Simulation summary

We ran ωB97M-V//ωB97X-D3(BJ) on gaseous SiMe(vinyl) (name: methyl(vinyl)silicon) and found that its weight of Si-centered 3p orbitals in the relaxed anion's excess-electron orbital is 70 %, its weight of C-centered 2p orbitals in the relaxed anion's excess-electron orbital is 26 % and its excess-electron orbital RMS radius (optimised anion) is 2.2 Å. When gaseous SiH2 (name: silylene) is calculated with ωB97M-V//ωB97X-D3(BJ), the weight of Si-centered 3p orbitals in the relaxed anion's excess-electron orbital is 99 % and the excess-electron orbital RMS radius (optimised anion) is 2.0 Å. When gaseous Si(OH)2(OEt) (name: ethoxodihydroxosilicon) is calculated with ωB97M-V//ωB97X-D3(BJ), the weight of Si-centered 3p orbitals in the relaxed anion's excess-electron orbital is 37 %, the weight of Si-centered 3s orbitals in the relaxed anion's excess-electron orbital is 32 %, the weight of O-centered 2p orbitals in the relaxed anion's excess-electron orbital is 17 %, the weight of H-centered 1s orbitals in the relaxed anion's excess-electron orbital is 7 %, the share of the attached electron's orbital in the relaxed anion not accounted for by the isolated atoms' occupied shells is 4 % and the excess-electron orbital RMS radius (optimised anion) is 1.8 Å. We ran ωB97M-V//ωB97X-D3(BJ) on gaseous SiPhCl2 (name: dichloro(phenyl)silicon) and found that its weight of Si-centered 3p orbitals in the relaxed anion's excess-electron orbital is 41 %, its weight of Si-centered 3s orbitals in the relaxed anion's excess-electron orbital is 26 %, its weight of Cl-centered 3p orbitals in the relaxed anion's excess-electron orbital is 19 %, its weight of C-centered 2p orbitals in the relaxed anion's excess-electron orbital is 7 % and its excess-electron orbital RMS radius (optimised anion) is 1.9 Å. We ran ωB97M-V//ωB97X-D3(BJ) on gaseous SiCl2(NH2) (name: amidodichlorosilicon) and found that its weight of Si-centered 3p orbitals in the relaxed anion's excess-electron orbital is 35 %, its weight of Si-centered 3s orbitals in the relaxed anion's excess-electron orbital is 31 %, its weight of Cl-centered 3p orbitals in the relaxed anion's excess-electron orbital is 23 % and its excess-electron orbital RMS radius (optimised anion) is 1.9 Å. When gaseous Si2H6 (name: disilane) is calculated with ωB97M-V//ωB97X-D3(BJ) (remark: the ion is at best metastable), the weight of Si-centered 3p orbitals in the relaxed anion's excess-electron orbital is 52 %, the weight of H-centered 1s orbitals in the relaxed anion's excess-electron orbital is 21 %, the weight of Si-centered 3s orbitals in the relaxed anion's excess-electron orbital is 21 %, the share of the attached electron's orbital in the relaxed anion not accounted for by the isolated atoms' occupied shells is 5 % and the excess-electron orbital RMS radius (optimised anion) is 2.5 Å. When gaseous SiMeI (name: iodo(methyl)silicon) is calculated with ωB97M-V//ωB97X-D3(BJ), the weight of Si-centered 3p orbitals in the relaxed anion's excess-electron orbital is 88 %, the weight of I-centered 5p orbitals in the relaxed anion's excess-electron orbital is 7 % and the excess-electron orbital RMS radius (optimised anion) is 2.0 Å. When gaseous SiMe2(OiPr) (name: isopropoxodimethylsilicon) is calculated with ωB97M-V//ωB97X-D3(BJ), the weight of Si-centered 3p orbitals in the relaxed anion's excess-electron orbital is 53 %, the weight of Si-centered 3s orbitals in the relaxed anion's excess-electron orbital is 21 %, the weight of H-centered 1s orbitals in the relaxed anion's excess-electron orbital is 7 %, the weight of C-centered 2p orbitals in the relaxed anion's excess-electron orbital is 6 %, the weight of O-centered 2p orbitals in the relaxed anion's excess-electron orbital is 6 % and the share of the attached electron's orbital in the relaxed anion not accounted for by the isolated atoms' occupied shells is 5 %. When gaseous (CH2SiCl2)2 (name: 1,1,3,3-tetrachloro-1,3-disilacyclobutane) is calculated with ωB97M-V//ωB97X-D3(BJ), the weight of Si-centered 3p orbitals in the relaxed anion's excess-electron orbital is 37 %, the weight of Cl-centered 3p orbitals in the relaxed anion's excess-electron orbital is 29 %, the weight of Si-centered 3s orbitals in the relaxed anion's excess-electron orbital is 24 %, the weight of C-centered 2p orbitals in the relaxed anion's excess-electron orbital is 6 % and the excess-electron orbital RMS radius (optimised anion) is 2.1 Å. We ran ωB97M-V//ωB97X-D3(BJ) on gaseous SiH2Br2 (name: dibromosilane) and found that its weight of Si-centered 3p orbitals in the relaxed anion's excess-electron orbital is 42 %, its weight of Br-centered 4p orbitals in the relaxed anion's excess-electron orbital is 35 %, its weight of Si-centered 3s orbitals in the relaxed anion's excess-electron orbital is 18 % and its excess-electron orbital RMS radius (optimised anion) is 2.2 Å. When gaseous SiBr(NMe2)3 (name: bromotris(dimethylamino)silane) is calculated with ωB97M-V//ωB97X-D3(BJ) (remark: the ion is at best metastable), the weight of Si-centered 3p orbitals in the relaxed anion's excess-electron orbital is 34 %, the weight of Si-centered 3s orbitals in the relaxed anion's excess-electron orbital is 20 %, the weight of Br-centered 4p orbitals in the relaxed anion's excess-electron orbital is 18 %, the weight of N-centered 2p orbitals in the relaxed anion's excess-electron orbital is 14 % and the excess-electron orbital RMS radius (optimised anion) is 2.2 Å. When gaseous SiMe2(NHSiMe3) (name: dimethyl(trimethylsilylamido)silicon) is calculated with ωB97M-V//ωB97X-D3(BJ), the weight of Si-centered 3p orbitals in the relaxed anion's excess-electron orbital is 58 %, the weight of Si-centered 3s orbitals in the relaxed anion's excess-electron orbital is 20 %, the weight of H-centered 1s orbitals in the relaxed anion's excess-electron orbital is 9 %, the weight of C-centered 2p orbitals in the relaxed anion's excess-electron orbital is 6 % and the excess-electron orbital RMS radius (optimised anion) is 1.9 Å.